Computed values

| Crystal | Symmetry | System | Method | Result |
|---|---|---|---|---|
| MoP6 | Cmmm | - | r2SCAN | magnetic moment 0.00 μB per atom |
| PdCs2Sb2 | Cmcm, orthorhombic | - | r2SCAN+rVV10 | magnetic moment 0.00 μB per atom |
| RhBiTe | P2_13, cubic | - | r2SCAN+rVV10 | cell volume per atom 23.3 Å^3/atom |
| Ge3Si2O10 | P-6, hexagonal | - | PBE | calculated density 2.16 g cm⁻³; energy above the convex hull of competing phases 33 meV atom⁻¹; cohesive energy (E_coh) 5.47 eV atom⁻¹ |
| SrMgS2O8 | C2/m, monoclinic | - | PBE | magnetic moment 0.00 μB per atom |
| Te2SO7 | Pmn2_1, orthorhombic | - | r2SCAN | magnetic moment 0.00 μB per atom |
| Li3SF | Pm-3m, cubic | - | r2SCAN | cell volume per atom 11.3 Å^3/atom |
| VBa3K3As4 | P6_3mc, hexagonal | double counting: following, kelvin: 600 | PBEsol+DMFT at 600 K | relative spectral weight of the magnetic ions at the poorer edge of that gap 0.0 % |